Computed values

Au (gold) (space group No. 225), isolated 3.1 nm thick (100) slab, 15-atomic-layer-thick film
functional: PBEsol + non-self-consistent spin-orbit coupling on rescaled r2SCAN geometries
N(E_F): 0.296 states/(eV atom)

Hf-site Mo in free-standing 1T-HfSe2 single layer
functional: hybrid DFT (HSE06)
remark: depends on the cell's size; a lower bound, as the guest's own compounds aren't counted; not checked against measurements
E_f (q = 0, Hf-rich, μ_Mo = μ(bcc Mo)): 3.78 eV
E_f (q = 0, Se-rich, μ_Mo = μ(bcc Mo)): -0.87 eV

monoclinic (P21/c) ZrO2 with Ce on 6.25% of the cation sites, with the dopants filling adjacent cation planes in turn, normal to the polar phase's b axis, stress-free, Zr30Ce2O64 cell
functional: DFT (r2SCAN)
remark: not checked against measurements
energy relative to the polar orthorhombic Pca2_1 phase: -37.3 meV per formula unit

P42/mnm phase of SnO2 in which niobium substitutes for 2.08% of the tin atoms (5.7×10²⁰ dopants per cm³), periodic neutral impurities, r2SCAN lattice of the undoped host, spin-orbit coupling neglected
functional: DFT (r2SCAN)
remark: not checked against measurements; dopant states pin the Fermi level, so the carrier count is an estimate
mean energy of the lowest Nb d level in the conduction band (above the valence band edge): 2.69 eV
bottom of the lowest Nb d level in the conduction band (above the valence band edge): 2.66 eV
top of the lowest Nb d level in the conduction band (above the valence band edge): 2.69 eV
filling of the lowest Nb d level in the conduction band: 1 %
share on Nb of the lowest Nb d level in the conduction band: 69 %